W2Pt4NiSi5 (Pm, no. 6) by DFT (r2SCAN) → volume 14.7 Å³/atom
WTaS2Se2 (P-6m2, no. 187), neutral Se monovacancy, 24-atom cell, from the pure elements by PBE+D3(BJ) → formation energy 2.53 eV